{"compound": "Ta6C5", "space_group": "C2/m, no. 12", "system": "+2% biaxial strain in the (001) plane, other dimensions held", "method": "PBEsol", "D(E) averaged from about 0.4 eV below to about 0.4 eV above EF [states/eV per atom]": 0.329, "strain energy [meV per atom]": 18.77, "direction-averaged in-plane stress σip (positive for tension) [GPa]": 12.13}